We ran DD-PBE0 on HSE06 geometries on interstitial Si in 3C-SiC (F-43m) (3C polytype, charge +3, spin 1/2, about C3v symmetry, nucleus: C with 4 Si at 1.87 to 1.89 Å, 6.45 Å from the atom with the most spin, mean of 6 alike) (remark: the cell is far too small for this state) and found that its carbon-13 contact hyperfine coupling is 16.3 MHz, its dipolar ¹³C hyperfine coupling constant T (A∥ = a_iso + 2T) is -0.01 MHz and its N↑ − N↓ in the atom's Voronoi cell is 0.003 electrons.
We ran DD-PBE0 on HSE06 geometries on a Mg–Sn defect pair (Mg_C–Sn_C) in diamond (carbon) (charge -1, spin 1/2, about C1 symmetry, nucleus: C with 4 C at 1.51 to 1.55 Å, 2.26 Å from the atom with the most spin) and found that its carbon-13 contact hyperfine coupling is 30.3 MHz, its dipolar ¹³C hyperfine coupling constant T (A∥ = a_iso + 2T) is 1.86 MHz and its N↑ − N↓ in the atom's Voronoi cell is 0.021 electrons.